Computed values

crystal & space group & case & functional & remark & result \\
\hline
Ag2Al(010) & Cm, #8 & 7.3 Å film & LDA & - & electron work function 4.40 eV \\
Cu2YZr3 & P4mm, #99 & - & BEEF-vdW & - & cell volume per atom 20.8 Å3/atom \\
Fe6GeSi & P4/mmm, #123 & - & r2SCAN & - & DOS near E_F (about ±0.4 eV) 0.472 states/eV per atom; near-E_F spin polarization -6.71 %; largest atomic spin magnetic moment 2.716 μ_B \\
ThZr3N4I4 & I4mm & - & SevenNet-l3i5+D3(BJ) (machine-learned potential) & - & bulk modulus B 38 GPa \\
CuAl7 & P1 & neutral Al vacancy (next to 10 Al and 2 Cu), 32-atom cell & TM & - & DOS near E_F (about ±0.4 eV) 0.361 states/eV per atom \\
chalcopyrite-type GeP2Zn & - & Re dopant on a Ge site, 1 in 8 & r2SCAN & - & substitutional energy 1.45 eV \\
BRbS3(001) & P21/c, #14 & 8.4 Å film & HISS & - & ionization potential (IP) 5.79 eV \\
O7SrV3 & Pmmn, #59 & - & PBEsol & - & largest atomic spin magnetic moment 0.736 μ_B \\
güggenite (Cu2MgO3) & - & (010) slab, 9.3 Å film & PET-OMat-S (machine-learned potential) & - & surface energy σ 1.28 J/m² \\
S3Ti & - & neutral S-on-Ti antisite in a sheet, 32-atom cell & SCAN & doubtful & electron affinity χ 5.02 eV \\
AsB5Bi2P2 & P1, #1 & - & PBEsol+D3(BJ) & - & hole effective mass m_h* harmonically averaged over directions 0.369 m0 \\
Ru9Sb8Zn7 & Fm-3m, #225 & Mg dopant on a Zn site (8-fold site), 1 in 7 & HSE06 & - & substitutional energy 0.57 eV \\